Computed values

formula; space group; method; remark; alloy formation enthalpy from the R-3m parent compounds Ba2SrV2O8 and SrPb2V2O8 [meV per atom]
BaSrPbV2O8; R3m; WC; doubtful: it includes the strain energy of another functional's geometry; 5.133